Computed values

rhombohedral MgZnO2 in R3m ((0001) biaxial strain, ε = +1%) was studied in DFT (LDA), where its E(ε) − E(0) equals 1.537 meV atom⁻¹ and its average in-plane normal stress (+ tensile, − compressive) equals 2.713 GPa. trigonal HfSnS4 in P3m1 (+1.5% biaxial (0001) strain at constant perpendicular cell length) was studied in rev-vdW-DF2, where its E(ε) − E(0) equals 4.882 meV atom⁻¹ and its average in-plane normal stress (+ tensile, − compressive) equals 2.235 GPa. cubic ScNiAs in F-43m ((001) biaxial strain, ε = -1%) was studied in DFT (LDA), where its E(ε) − E(0) equals 2.746 meV atom⁻¹ and its average in-plane normal stress (+ tensile, − compressive) equals -2.753 GPa. tetragonal AgGa3As2Se2 in P-4m2 ((110) biaxial strain, ε = +2.4%) was studied in DFT (LDA), where its E(ε) − E(0) equals 6.593 meV atom⁻¹ and its average in-plane normal stress (+ tensile, − compressive) equals 1.944 GPa. BeMgCd2Te4 in P-42m (-1.6% biaxial strain in the (001) plane) was studied in DFT-r2SCAN, where its E(ε) − E(0) equals 2.657 meV atom⁻¹ and its average in-plane normal stress (+ tensile, − compressive) equals -0.863 GPa. Within DFT-PBEsol, trigonal HgZn7S6Te2 in P3m1 ((0001) biaxial strain, ε = +1%) is found to have an E(ε) − E(0) of 1.644 meV atom⁻¹ and an average in-plane normal stress (+ tensile, − compressive) of 1.196 GPa. rhombohedral Y2CS in R3m (-2.25% biaxial (11-20) strain at constant perpendicular cell length) was studied in DFT-PBEsol, where its E(ε) − E(0) equals 17.59 meV atom⁻¹ and its average in-plane normal stress (+ tensile, − compressive) equals -6.800 GPa. trigonal Zn6S3Se2Te in P3m1 ((0001) biaxial strain, ε = +1.5%) was studied in DFT-r2SCAN, where its E(ε) − E(0) equals 4.100 meV atom⁻¹ and its average in-plane normal stress (+ tensile, − compressive) equals 1.938 GPa. monoclinic Ba2HgO2Br2 in C2/m (under uniaxial strain of +2.4% in the [001] direction, other dimensions fixed) was studied in DFT-r2SCAN, where its E(ε) − E(0) equals 2.614 meV atom⁻¹ and its stress along the uniaxial loading direction (positive for tension) equals 1.277 GPa. brownmillerite Sr2In2O5 in Ima2 (+1.6% uniaxial strain along [100]) was studied in DFT-PBEsol, where its E(ε) − E(0) equals 1.243 meV atom⁻¹ and its stress along the uniaxial loading direction (positive for tension) equals 1.622 GPa. orthorhombic Al2In2PAsSb2 in Fmm2 ([100] axis strained uniaxially by -1%) was studied in DFT-PBEsol, where its E(ε) − E(0) equals 0.690 meV atom⁻¹ and its stress along the uniaxial loading direction (positive for tension) equals -0.803 GPa. Within DFT-PBEsol, Au2HPS4 in P1 (+2% biaxial strain in the (001) plane) is found to have an E(ε) − E(0) of 0.968 meV atom⁻¹ and an average in-plane normal stress (+ tensile, − compressive) of 0.320 GPa. Cu2ZnSiS4 in Pc (+2% uniaxial strain along [100]) was studied in DFT (LDA), where its E(ε) − E(0) equals 3.458 meV atom⁻¹ and its stress along the uniaxial loading direction (positive for tension) equals 3.235 GPa. rhombohedral Ga5PAsSb3 in R3m ([11-20] axis strained uniaxially by +1.5%) was studied in DFT-PBEsol, where its E(ε) − E(0) equals 1.376 meV atom⁻¹ and its stress along the uniaxial loading direction (positive for tension) equals 1.172 GPa. orthorhombic Pd5Ag3 in Cmmm ([010] axis strained uniaxially by +0.8%) was studied in EAM (force field), where its E(ε) − E(0) equals 0.197 meV atom⁻¹ and its stress along the uniaxial loading direction (positive for tension) equals 0.513 GPa. Within r²SCAN+D3(BJ), Sr2TeI2 in P-3m1 (-1% biaxial strain in the (0001) plane) is found to have an E(ε) − E(0) of 1.008 meV atom⁻¹ and an average in-plane normal stress (+ tensile, − compressive) of -0.386 GPa. Within DFT-PBEsol, C in Fd-3m (-3% biaxial strain in the (110) plane) is found to have an E(ε) − E(0) of 42.50 meV atom⁻¹ and an average in-plane normal stress (+ tensile, − compressive) of -42.20 GPa. Within rev-vdW-DF2, monoclinic ZrS3 in P21/m ([100] axis strained uniaxially by +1.5%) is found to have an E(ε) − E(0) of 1.405 meV atom⁻¹ and a stress along the uniaxial loading direction (positive for tension) of 1.421 GPa. ZrGeO4 in I41/amd (+0.5% biaxial strain in the (001) plane) was studied in optPBE-vdW, where its E(ε) − E(0) equals 0.481 meV atom⁻¹ and its average in-plane normal stress (+ tensile, − compressive) equals 1.567 GPa. zinc-blende GaAs (+6.75% [001]/[110] shear strain) was studied in GFN1-xTB (tight binding), where its E(ε) − E(0) equals 12.67 meV atom⁻¹ and its shear component of the stress tensor equals 2.528 GPa. Within DFT-PBEsol, Cu2O in Pn-3m (+1.5% shear strain between [110] and [001]) is found to have an E(ε) − E(0) of 0.037 meV atom⁻¹ and a shear component of the stress tensor of 0.064 GPa. Within DFT-r2SCAN, monoclinic CsKAg2O4 in C2 ((001) biaxial strain, ε = -1%) is found to have an E(ε) − E(0) of 0.566 meV atom⁻¹ and an average in-plane normal stress (+ tensile, − compressive) of -0.400 GPa. Within vdW-DF2, trigonal SnBi4S7 in P-3m1 ([11-20] axis strained uniaxially by +2.4%) is found to have an E(ε) − E(0) of 3.130 meV atom⁻¹ and a stress along the uniaxial loading direction (positive for tension) of 1.455 GPa. Within PET-OMat-S (machine-learned potential), monoclinic Al4N3P in Cm (+0.75% [010]/[100] shear strain) is found to have an E(ε) − E(0) of 0.232 meV atom⁻¹ and a shear component of the stress tensor of 0.695 GPa.